| crystal | space group | case | functional | remark | result |
|---|---|---|---|---|---|
| NH3 adlayer on the Rh(111) surface | - | surface cell area 1.01 nm² | harmonic free energies on r²SCAN+rVV10//rev-vdW-DF2 | rough, and ignores reactions | equilibrium adlayer density at 200 °C in 10 Pa NH3 1.0 per nm²; equilibrium adlayer density at 300 °C in 10 Pa NH3 0.0 per nm²; equilibrium adlayer density at 400 °C in 10 Pa NH3 0.0 per nm² |
| LaF3 surface with (0001) orientation | - | reaction La(PMe3)* + 3 F* → La vacancy + LaF3(PMe3)(g) at a top La atom (originally bonded to 9 F), 1.33 nm² surface cell | RPBE//r²SCAN+rVV10 | not checked against measurements | E_des of the etch product 2.53 eV |
| dissociation of Fe(CO)4(OH2)⁺ into Fe(CO)3(OH2)⁺ and CO in the gas phase | - | - | ωB97M-V//ωB97X-D3(BJ) | not checked against measurements; far from the other functionals; the double hybrid and the other functionals disagree; a ground state's spin is unsure | 0 K dissociation energy 0.49 eV |
| B2 ruthenium monosilicide | - | no grain boundaries, completely diffuse surface scattering, orientation average | PBEsol + a Boltzmann size-effect model | not checked against measurements; its bulk resistivity comes from a calculation that missed its lab check | thin-film resistivity at 295 K and 5 nm thickness 17.6 μΩ-cm; thin-film resistivity at 295 K and 10 nm thickness 11.6 μΩ-cm; thin-film resistivity at 295 K and 20 nm thickness 8.19 μΩ-cm; thin-film resistivity at 295 K and 50 nm thickness 5.81 μΩ-cm |
| amorphous InGaZnO4 quenched at 270 K/ps | - | In atom (bonded to 6 O; to 5 O without the defect; 3.98 Å from the defect) at an O vacancy (charge +2; the missing O was bonded to 2 Ga and 1 Zn; nearest metals Ga at 2.1 Å, Ga at 2.7 Å, Zn at 2.7 Å, Ga at 3.4 Å and Zn at 3.9 Å) | r2SCAN | such values missed their lab check, which had only other elements; a learned potential made the glass | ¹¹⁵In quadrupolar coupling constant C_Q -230 MHz; ηQ 0.54 |
| o-ZrO2:Ge (Pca2₁, 12.5% of cations) with the dopants filling successive neighbouring cation planes stacked along [100] | - | stress-free Zr28Ge4O64 supercell, uniform polarization switching through the Pbcm phase, oxygen passing through the cation planes | r²SCAN+rVV10 | - | volume per cation site (TS) 32.30 Å³; calculated electronic band gap (at the transition state) 3.56 eV |
| HfO2 (hafnium oxide) | Pca2_1 | Al_{Hf}-H_{i}, lowest-energy configuration for each charge state | HSE06 | not checked against measurements | hydrostatic strain-induced shift in formation energy for charge state q = 0 at ΔV/V = -1.5% -25 meV; hydrostatic strain-induced shift in formation energy for charge state q = 0 at ΔV/V = +1.5% 9 meV; formation enthalpy change of the defect in charge state 0 with -2% equibiaxial strain in the (001) plane -130 meV; formation enthalpy change of the defect in charge state 0 with +2% equibiaxial strain in the (001) plane -4 meV; formation energy relative to the unstrained crystal at -1% strain under [100] uniaxial stress, defect charge 0 51 meV; formation energy relative to the unstrained crystal at +1% strain under [100] uniaxial stress, defect charge 0 -65 meV |
| 5-layer stack of BN in Ab Bc Ca Bc Ab stacking | - | stacking sequence read from the bottom up, capital letters denote anions | r²SCAN+rVV10 | not checked against measurements | valence band edge Ev(K) relative to the vacuum above the top surface -6.094 eV; contribution of layer 1 from the bottom to the valence band maximum 50 %; contribution of layer 2 from the bottom to the valence band maximum 0.00 %; contribution of layer 3 from the bottom to the valence band maximum 0.00 %; contribution of layer 4 from the bottom to the valence band maximum 0.00 %; contribution of layer 5 from the bottom to the valence band maximum 50 % |
| the reaction Ir(chd)* → Ir(cyclo[CH2CHCHCHCHCH])* + H* on Ir(111) | - | chd: 1,3-cyclohexadiene | optB88-vdW//rev-vdW-DF2 | this method puts whole depositions too far uphill | ΔE_rxn (species adsorbed separately) -0.04 eV |
| amorphous Al2O3 with 7.2 OH per nm² | - | reaction [C5H7O2]* + Mo(CO)6 → [C5H7O2]Mo(CO)5* + CO at a full inhibitor layer of acetylacetone (enol) (bound by Hacac + OH* → C5H7O2* + H2O; 3.6 per nm²), less one molecule per cell,, 1.11 nm² cell, gas at 10 Pa | transition-state theory on HSE06-D3(BJ)//r²SCAN+rVV10 | not checked against measurements; one patch of a glass that a learned potential made; the slab has a lower form; with estimated vibrations | Arrhenius activation energy referenced to the adsorbed state at 250 °C 1.26 eV; log10(k/s⁻¹) from the adsorbed state at 250 °C 1.1; log10 kr (reverse reaction, kr in s⁻¹) at 250 °C 8.0; log10 of the reactive uptake coefficient at 250 °C -11.3 |
| Sc3OsC4 | Immm | r2SCAN structure, axes a < b < c | r2SCAN | - | G/A (ballistic) across (001) 0.172 ×10¹⁵ S/m²; G/A (ballistic) across (100) 0.301 ×10¹⁵ S/m²; G/A (ballistic) across (010) 0.658 ×10¹⁵ S/m²; G/A (ballistic) across (110) 0.463 ×10¹⁵ S/m²; G/A (ballistic) across (101) 0.297 ×10¹⁵ S/m²; G/A (ballistic) across (011) 0.623 ×10¹⁵ S/m² |
| one adsorbed iridium atom at a step with a triangular microfacet (B type) on the (111) surface of copper | - | - | RPBE | the adatom is metastable, as it's lower once it enters or rearranges the surface | energy at the lower step edge relative to the terrace -1.015 eV |
| loss of OH from CF3COOH to give CF3CO in the gas phase | - | parent molecule: trifluoroacetic acid | r²SCAN-D4//ωB97X-D3(BJ) | not checked against measurements | D_0 4.56 eV |
| gas-phase reaction e + RuH2Cl → RuHCl + H⁺ + 2e | - | - | ωB97M-V//ωB97X-D3(BJ) | not checked against measurements; a species has a lower, rearranged form; a ground state's spin is unsure | thermochemical onset at 0 K 16.02 eV |
| Si-O bond breaking by HF2⁻ (aqueous, SiO_xN_y cluster model Si(OSiH3)2(NH2)-OSiH3) | - | 3 additional explicit water molecules, 1 M etchant, associative mechanism | PBE0-D3(BJ)/SMD//B3LYP-D4 | this method missed its lab check; in ωB97M-V/SMD it lies below a neighboring minimum, so is no barrier from that side | Gibbs free energy change at 25 °C from the separated reactants to transition state 1 (Si-F bond-forming step) 48.0 kJ/mol |
| rutile tin dioxide | P4_2/mnm | H_{i} migration, path: the lowest for long-range travel along one line, charge +1 | HSE06 | not checked against measurements | lowest eigenvalue of the saddle-point elastic dipole tensor relative to the orientation-averaged ground state (positive for lattice expansion) -4.6 eV; middle eigenvalue of ΔP = P_saddle − ⟨P_ground state⟩, with ⟨ ⟩ the average over orientations (positive for lattice expansion) -1.3 eV; ΔP_max, largest principal elastic dipole of the transition state after subtracting the orientation-averaged ground-state dipole (positive for dilatation of the crystal) 2.6 eV |
| single Mg adatom on suspended graphene containing a triple vacancy | - | - | r²SCAN+rVV10 | this method missed its lab check | binding energy at the global-minimum site with respect to the free atom, positive if bound 3.20 eV; ETS (through-sheet penetration, free atom = 0) -3.01 eV; relative energy of the deepest site (zero: Mg atom in its bulk) -1.38 eV; relative energy of the pass-through transition state (zero: Mg atom in its bulk) -1.19 eV; energy relative to an adatom on the pristine sheet at its deepest site -3.06 eV; energy change from an adatom on the pristine sheet to the transition state for crossing the sheet -2.86 eV |
| gas-phase reaction SiF3(OiPr) → SiF3 + OiPr | - | - | a collision-limit estimate on r²SCAN-D4//PBE0-D3(BJ) | not checked against measurements | maximum possible log10 k∞ at 200 °C, k∞ in s⁻¹ -35.9; maximum possible log10 k∞ at 300 °C, k∞ in s⁻¹ -26.3; maximum possible log10 k∞ at 400 °C, k∞ in s⁻¹ -19.5 |
| Ia-3 In2O3 with 9.5×10²⁰ Cl atoms/cm³ occupying 2.08% of the O positions | - | non-SOC calculation, ordered array of neutral impurities, host at its undoped r2SCAN lattice constants | TASK on r²SCAN geometries | not checked against measurements | free-electron count per dopant 1 |
| Sn replacing one Si atom at a depth of 0.6 Å in Ni-terminated δ-Ni2Si(100) | - | axis convention b < a < c, Sn relaxes away from the substitutional site | rev-vdW-DF2 | this method missed its lab check on pure metals; the clean slab may be magnetic | E_sub (Sn replacing Si, solid α-Sn and solid Si references) 0.35 eV |
| one Bi atom on substrate-free monolayer 1H-WS2 with one vacant W site | - | at its final position after adsorption | r²SCAN+rVV10 | - | q_Bader(Bi) 1.17 e; Hirshfeld spin population of Bi, N↑ − N↓ 0.09 Bohr magnetons; total magnetisation 3 Bohr magnetons; shortest Bi-S distance 2.50 angstrom |
| N3≡Ga• dangling bond near the HfO2/GaN(0001) interface | - | 0.7 Å into the GaN from interface 1, the Ga face, (0001), of GaN against HfO2, total charge +1, reaction: Ga-H + H on an anion → bare Ga + H2 | HISS | one path at one site in one model; not checked against measurements | ΔE of the initial state vs. lone neutral DB, free H2 and one hole at E_VBM(GaN) -3.90 eV; ETS relative to isolated DB⁰ + H2(g) + h⁺ at the GaN VBM -2.96 eV; energy of the reaction end point, taking the isolated charge-neutral dangling bond plus H2(g) plus a hole at the GaN VBM as zero -3.46 eV |
| V_O in a-In-Zn-O (In:Zn = 1:2) | - | S4 (156-atom structural model) | HSE06 + transition-state theory with r²SCAN prefactors | a learned potential made the glass; not checked against measurements | activation energy of the defect diffusion coefficient, charge +2, 100–400 °C 1.05 eV; log10 D0 (cm²/s), q = +2, 100–400 °C -2.6 |
| loss of OH from In(OH)3 to give In(OH)2 in the gas phase | - | - | B2GP-PLYP-D3(BJ)//ωB97X-D3(BJ) | not checked against measurements | D_0 3.49 eV |